Simulation summary

We ran TASK on a near-interfacial (V_O + N) defect in the a-Al2O3/bixbyite In2O3(001) heterostructure (z = 5.2 Å into amorphous Al2O3, with z = 0 at interface 1) (remark: one site in one model; a metastable level in HSE06; the same calculation in HSE06 missed its lab check) and found that its charge-transition level (0/-1) above the valence band edge of bixbyite In2O3 is 1.78 eV.